DFT results

When CsAgHfBr6 (P-31c, No. 163) is calculated with r2SCAN+rVV10, the occupied Br 4p band centre relative to the VBM is -2.21 eV.
We ran r2SCAN on Zr3PdO (Cmcm) and found that its bare conduction-electron plasma energy E_p is 2.99 eV, its minimum Drude plasma frequency over polarization directions is 2.53 eV, its energy of the lowest plasmon mode is 14.54 eV, its plasmonic quality factor −ε_1/ε_2 at 633 nm is 0.02, its solar-weighted absorptance of an optically thick sample is 43 % and its VLT (10 nm film) is 20 %.